Computed values

Formula	Space group	Case	Theory	Phonon-limited resistivity at 300 K [μΩ cm]
Sc4ZrO4	I4/m	on the lattice of Sc4ZrN4	DFT (PBEsol)	47
Zr3PtCu2Al3	P-62m	-	DFT (PBEsol)	55
CaAgGaAl₂	I4mm	-	r2SCAN meta-GGA	12
HfTa₂N	P4/nmm	-	r2SCAN meta-GGA	34